First-principles data

| formula | space group | theory | CIELAB lightness L* | a* (CIELAB colour) | b* (CIELAB color) | colour coordinate C* (CIELAB) |
|---|---|---|---|---|---|---|
| ScCo | Pm$\bar{3}$m | r²SCAN | 75 | -2 | 0.00 | 2 |
| Mg3Ag7Ga2 | I4/mmm | r²SCAN | 89 | -1 | 6 | 6 |
| Mg$_{8}$PtSi$_{2}$ | C2/m | r²SCAN | 83 | 0.00 | -5 | 5 |
| Ta$_{3}$CAs | Cmcm | r²SCAN | 75 | 3 | 0.00 | 3 |
| PaHCl | R$\bar{3}$m | r2SCAN+rVV10 | 65 | 9 | 3 | 10 |
| CrRhO$_{4}$ | I4$_{1}$md | r2SCAN+U | 51 | 3 | -10 | 10 |
| BaCaAgAu | Amm2 | r²SCAN | 75 | 5 | -1 | 5 |
| Y$_{3}$RhGe$_{3}$ | C2/m | r²SCAN | 71 | 0.00 | -2 | 2 |
| VIr | Cmcm | r²SCAN | 83 | -1 | 0.00 | 1 |
| AuP$_{2}$ | C2/c | r²SCAN | 69 | -3 | -8 | 8 |
| Ba$_{2}$Pd$_{5}$Sn$_{4}$ | Fmmm | r²SCAN | 73 | 1 | 7 | 7 |
| MnRhSn | P6$_{3}$/mmc | r²SCAN | 75 | 2 | 7 | 7 |
| Sr2Pd5As4 | Fmmm | r²SCAN | 74 | -3 | 8 | 8 |
| Hf$_{2}$CoZn | P4/mmm | r²SCAN | 76 | 3 | 1 | 3 |
| Ni8SiP2 | Immm | r²SCAN | 80 | 1 | 9 | 9 |
| ScTa$_{2}$Pt$_{9}$ | P4/mmm | r²SCAN | 80 | -1 | -2 | 2 |
| LiNi2Sn | Fm-3m | r²SCAN | 75 | 4 | 11 | 12 |
| Y$_{6}$NiTe$_{5}$ | C2/m | r2SCAN+rVV10 | 58 | 1 | -7 | 7 |
| Ca$_{3}$Zr$_{2}$NbN$_{6}$ | C2/m | r²SCAN | 56 | -4 | -13 | 14 |
| Ti4CNS2 | P-3m1 | r²SCAN | 76 | -3 | 14 | 14 |
| perovskite CaPdH3 | Pm-3m | r²SCAN | 62 | 25 | 13 | 28 |
| Cd3In | Pm-3m | r²SCAN | 96 | 1 | 0.00 | 1 |
| Cu$_{6}$Ga | R$\bar{3}$ | r²SCAN | 87 | 3 | 13 | 13 |
| GeV$_{4}$Se$_{4}$S$_{4}$ | F$\bar{4}$3m | r²SCAN | 61 | -2 | -7 | 8 |
| Sc$_{4}$RuPt$_{3}$ | I4/mmm | r²SCAN | 74 | 4 | 13 | 13 |
| YScW$_{2}$C$_{3}$ | Cm | r²SCAN | 72 | 2 | 9 | 9 |
| Sc$_{6}$IrP$_{2}$ | P$\bar{6}$2m | r²SCAN | 70 | 9 | 10 | 14 |
| Ag4SbS4 | Cmcm | r²SCAN | 58 | 0.00 | -5 | 5 |
| YbAg | Pm$\bar{3}$m | r²SCAN | 79 | -5 | -2 | 6 |
| LaZnAl | Pnma | r²SCAN | 81 | 1 | -3 | 3 |
| Hf$_{2}$PdP$_{2}$ | P6$_{3}$/mmc | r²SCAN | 76 | 0.00 | 1 | 1 |
| LaAu$_{2}$Zn | Cmcm | r²SCAN | 83 | -2 | 10 | 10 |